Simulation summary

Compound & Symmetry & Case & Method & Remark & Result \\
\hline
zinc-blende GaAs & F4̄3m & nearest-neighbor B_Ga–Sn_Ga pair, charge +1, atom: Sn with 4 As at 2.59 to 2.63 Å, part of the defect & PBEsol ΔSCF on r²SCAN geometries & such values missed their lab check, which had only other elements; one k-point can split like atoms by about 0.3 eV & Sn 3d BE shift referenced to the tin-on-gallium defect with charge +1 -0.01 eV \\
α-SnO & P4/nmm & N on O's site next to a vacancy of O, charge +1, atom: Sn with 1 N at 2.15 Å and 2 O at 2.15 to 2.21 Å, 2.2 Å from the defect & PBEsol ΔSCF on r²SCAN geometries & such values missed their lab check, which had only other elements; less sure, as charge may have moved towards the hole & Sn 3d BE shift vs. pristine crystal -0.06 eV \\
B4 ZnO & - & nearest-neighbor Ag_Zn–Sn_Zn pair, charge +1, atom: Sn with 5 O at 1.97 to 2.11 Å, part of the defect & PBEsol ΔSCF on r²SCAN geometries & such values missed their lab check, which had only other elements & Sn 3d BE shift referenced to the tin-on-zinc defect with charge +2 -0.98 eV \\